Gd3OsO7 (Amm2)
functional: HSE06
electronic permittivity: 4.88
refractive index: 2.21
birefringence: 0.100
reflectance below the gap: 0.142
electronic polarisability: 19.7 Å³ per formula unit

RbGdW2O8 (C2/c)
functional: r²SCAN and HSE06
electronic permittivity: 3.91
ionic permittivity: 8.57
refractive index: 1.98
birefringence: 0.052
reflectance below the gap: 0.108
electronic polarisability: 19.2 Å³ per formula unit

LiCrS2 (P-3m1)
functional: r²SCAN and PBEsol+U
electronic permittivity: 8.64
ionic permittivity: 5.66
refractive index: 2.94
birefringence: 0.577
reflectance below the gap: 0.242
electronic polarisability: 10.8 Å³ per formula unit

TiP2Se6 (R3)
functional: HSE06
electronic permittivity: 8.01
refractive index: 2.83
birefringence: 0.654
reflectance below the gap: 0.228
electronic polarisability: 38.7 Å³ per formula unit